Calculated properties

According to DFT (r2SCAN), LiCuAl$_2$Se$_4$ (space group I$\bar{4}$, #82) has a high-frequency dielectric constant ε$_∞$ (r2SCAN) of 5.72. At the the study of doping limits (r2SCAN+rVV10, against HSE06's band edges) level, Pr$_2$SeS$_2$ (space group I$\bar{4}$2d, #122) shows an upper limit of the Fermi level under n-type doping, measured down from the CBM of -0.24 eV and a p-type pinning energy relative to the VBM of 1.38 eV. At the r2SCAN+rVV10 level, Ra(NO3)2 (space group P21/m) (no spin) shows a density ρ of 4.19 g/cm³ and a cohesive energy of the solid of 4.33 eV/atom. At the a fit to the RPA's screening (on r2SCAN's bands) level, Cs$_4$Li$_4$Cu$_2$Ga$_2$Se$_5$S$_3$ (space group P2, #3) shows a range-separation parameter μ of 1.20 Å⁻¹. At the DFT (r2SCAN) level, ScHf$_4$N$_4$ (space group C2/m, #12) shows a bulk modulus K of 226 GPa. At the DFT (r2SCAN) level, Zn$_3$BN$_3$ (space group P4/mmm, #123) shows a magnetic moment per atom of 0.00 Bohr magnetons per atom. At the r2SCAN+rVV10 level, PtZn$_3$ (space group Pm$\bar{3}$m, #221) shows a volume per atom of 13.8 Å^3/atom. According to r2SCAN+rVV10, LiSi$_3$As$_3$ (space group P6$_3$/m, #176) has a rigidity modulus of 10 GPa and a Young modulus of 26 GPa. At the DFT (r2SCAN) level, ScBC (space group P6$_3$/mmc, #194) shows a formation energy from the elements of -0.66 eV/atom. According to DFT (r2SCAN), MgNi$_2$O$_3$(O$_2$) (space group Cmcm, #63) (remark: the magnetic order is undecided) has a magnetic moment per atom of 0.00 Bohr magnetons per atom. At the hybrid DFT (HSE06) level, CuSe (space group Pbca, #61) shows a theoretical lowest direct bandgap of 1.22 eV and a theoretical band gap in the presence of spin-orbit coupling of 0.87 eV. At the DFT (r2SCAN) level, Sc$_4$Ti$_9$C$_{11}$ (space group C2/m, #12) shows a rigidity modulus of 135 GPa and a Young modulus of 324 GPa. According to r2SCAN+rVV10, GaAl$_3$Ge$_4$As$_4$O$_{24}$ (space group Pmm2, #25) has a volume per atom of 9.1 Å^3/atom. At the r2SCAN+rVV10 level, type-II clathrate Ge shows a theoretical band-gap energy of 1.05 eV. At the r2SCAN+D4 level, LiGeSeS (space group P-1) shows a formation energy from the elements of -0.78 eV/atom. According to DFT (r2SCAN), Ti$_4$TaN$_4$ (space group I4/m, #87) has a bulk modulus K of 270 GPa. At the r2SCAN+U+rVV10 level, NaCuO$_2$ (space group Cmcm, #63) shows a density ρ of 3.92 g/cm³ and a ΔE vs. competing phases of 24 meV/atom. At the DFT (r2SCAN) level, a (110) slab of Co$_5$ZnGa$_4$ (space group P4/mmm, #123) (slab: large) shows an E$_{ads}$(N) from r2SCAN of -0.44 eV, an E$_{ads}$(O) from r2SCAN of -0.27 eV and a r2SCAN adsorption energy of N relative to that of O of -0.17 eV. According to DFT (r2SCAN), B2 MgAu (space group Pm-3m) has a magnetic moment per atom of 0.00 Bohr magnetons per atom. At the DFT (r2SCAN) level, the (100) surface of V2Si4O13 (space group P1) (remark: may be polar) shows a surface energy per unit area of 1.20 J m⁻². According to DFT (r2SCAN), Zr$_2$RuSb$_2$ (space group R3m, #160) has a density ρ of 7.53 g/cm³ and a cohesive energy of the solid of 5.27 eV/atom. According to hybrid DFT (HSE06), Ag$_2$SbAsO$_6$ (space group Imma, #74) has a theoretical lowest direct bandgap of 1.60 eV. According to hybrid DFT (HSE06), In$_3$AlSb$_2$As$_2$ (space group C2, #5) has a theoretical band-gap energy of 0.82 eV. According to DFT (r2SCAN), the (210) surface of A15 Mo3Pt (space group Pm-3n) has a surface energy per unit area of 2.88 J m⁻².